DFT results

Mg12AuIn3 (No. 123), neutral missing Mg atom (v_Mg) (site 5 of 5), pure-element reservoirs, 32-atom supercell by PBEsol => defect formation energy 0.78 eV
GaBP2 (No. 6), neutral interstitial Ga (Ga_i), pure-element reservoirs, 24-atom supercell by r2SCAN => defect formation energy 4.78 eV
Ta2NbVO10 (No. 38), neutral missing O atom (Va_O) (site 4 of 6), pure-element reservoirs, 28-atom supercell by r2SCAN => defect formation energy 4.82 eV
RaGaAs (P3m1), neutral Ga vacancy, 27-atom cell, from the pure elements by MS-PBEl (remark: doubtful: it includes the strain energy of another functional's geometry) => defect formation energy 0.04 eV
TaW7 (P-4m2), neutral W vacancy (site 1 of 3), 32-atom cell, W-rich by PET-OMat-S (machine-learned potential) => defect formation energy 3.67 eV
Al2BAs3 (No. 44), neutral interstitial B (B_i), pure-element reservoirs, 30-atom supercell by PBEsol => defect formation energy 2.16 eV
BaSrAg2Sb2 (P-3m1), neutral Ag vacancy, 24-atom cell, from the pure elements by HSE06 (remark: doubtful: it includes the strain energy of another functional's geometry) => defect formation energy 0.89 eV
Rb4TlF5 (No. 79), neutral missing F atom (v_F) (6-fold site), pure-element reservoirs, 40-atom supercell by HSE06 => defect formation energy 5.61 eV